Calculated properties

Compound, System, Method, Remark, Result
amorphous InGaZnO4 (a-InGaZnO4), "Zn atom (bonded to 4 O; 3.73 Å from the defect) at an O vacancy (charge 0; the missing O was bonded to 2 Ga and 1 Zn; nearest metals In at 2.1 Å, Zn at 2.1 Å, Ga at 2.2 Å, Ga at 2.9 Å and In at 3.2 Å)", r²SCAN, "such values missed their lab check; a learned potential made the glass; the sign means little, as η is near 1", nuclear quadrupole coupling constant C_Q of ⁶⁷Zn -24.9 MHz; electric field gradient asymmetry parameter 0.94
alpha-cristobalite SiO2 (101) with NH2 sites at an areal density of 4.9 per nm², "reaction N-H* + HfCl4 → N-HfCl3* + HCl (first ligand exchange), 1.63 nm² simulation cell", RPBE//r2SCAN+rVV10, "r2SCAN+rVV10 missed its lab check on barriers; the surface is metastable, as it has a lower form", energy barrier measured from the adsorbed state 1.13 eV; ETS − E(separated reactants) 1.08 eV; activation energy of the reverse reaction starting from the adsorbed products 0.17 eV; effective energy barrier including the desorption step (largest climb from any state to any later state) 1.13 eV